First-principles data

- monoclinic Sr3Si2As4(001) surface (C2/c), film 9.3 angstroms in thickness: mBEEF theoretical electronic band gap 1.49 eV
- InAu3, thin (001)-oriented layer, t ≈ 10 Å, outermost In atoms replaced with Sb: HSE theoretical electronic band gap 0.00 eV
- tetragonal PbCaS2 (P4/mmm): MS0 theoretical electronic band gap 0.87 eV
- tetragonal Bi4Rh (P4/nbm): r²SCAN theoretical electronic band gap 0.00 eV [measured: Bi4Rh (hexagonal): band gap 0 eV (a metal, no gap)]